Calculated properties

Crystal & Symmetry & Case & Functional & Result \\
\hline
Mn$_{6}$FeCo$_{3}$ & P4/nmm & - & r2SCAN & density 7.39 g/cm³; cohesive energy 3.98 eV/atom; states at Fermi level 0.21 per eV per atom \\
Lu$_{8}$B$_{18}$O$_{27}$Cl$_{24}$ & P3 & - & r2SCAN+rVV10 & formation energy -2.56 eV/atom \\
Ti$_{5}$Ga$_{3}$ & I4/mcm & - & PBE & density 5.68 g/cm³; energy above competing phases -10 meV/atom; cohesive energy 4.71 eV/atom; states at Fermi level 0.98 per eV per atom \\
Ce$_{3}$Ta$_{2}$N$_{6}$ & I4/mmm & - & r2SCAN & shear modulus 87 GPa; Young's modulus 224 GPa \\
GdBiHfO$_{2}$ & I4mm & - & r2SCAN & formation energy -2.59 eV/atom \\
Sr$_{2}$MnTeO$_{6}$ & C2/m & - & r2SCAN+U & volume 13.0 Å³/atom \\
tetragonal Mn2B & I4/mcm & - & r2SCAN & gain of a non-collinear order over the lowest collinear one 87.8 meV per magnetic atom; gain of a non-collinear order with the crystal held 79.1 meV per magnetic atom; gain of a non-coplanar order over the lowest flat or collinear one 0.0 meV per magnetic atom; gain of the lowest order found, collinear or not, over the try's own 87.8 meV per magnetic atom; angle between the nearest spins that lie on no one line 90 °; net moment per magnetic atom with spins free to turn 0.00 μB \\
CsV$_{3}$GeSb$_{4}$ & P6/mmm & - & r2SCAN & formation energy -0.34 eV/atom \\
KMnVO$_{4}$ & I-4 & element: K & a learned potential, harmonic, on a structure that the potential relaxed and DFT didn't & lowest optical phonon at Γ (negative if imaginary) by a learned potential 70 cm⁻¹; highest phonon at Γ without the LO shift by a learned potential 860 cm⁻¹; lowest phonon among the waves that double the cell (negative if imaginary) by a learned potential -27 cm⁻¹; most imaginary phonon (negative, or 0 if there is none) by a learned potential -27 cm⁻¹; top of the phonon spectrum by a learned potential 913 cm⁻¹ \\
GdBrCl & R3m & - & r2SCAN+rVV10 & barrier to sliding 1.09 meV/Å²; barrier to sliding, at the harder gap if there are two 1.09 meV/Å² \\
CsCd$_{3}$ScTe$_{5}$ & R3m & - & r2SCAN & formation energy -0.91 eV/atom \\
SrFeSn2O6 & P6322 & - & a learned potential, on a structure that the potential relaxed and DFT didn't & volume by a learned potential, on a structure that it relaxed and DFT didn't 15.26 Å³ per atom; formation energy by a learned potential, on a structure that it relaxed and DFT didn't -2.057 eV per atom; energy above rivals by a learned potential, on a structure that it relaxed and DFT didn't 145 meV per atom \\